DFT results

PBEsol gives Cu2CdSiTe2S2 (Fmm2) a formation energy of -0.3 eV/atom.
PBEsol predicts that SrCaHgP2 (Cmc21) has a formation energy of -0.9 eV/atom.
PET-OMAD-S (machine-learned potential) gives Ru5Cu3 (P-6m2) a formation energy of 0.1 eV/atom.
r²SCAN predicts that CdInNO (Pmc21) has a formation energy of -0.6 eV/atom.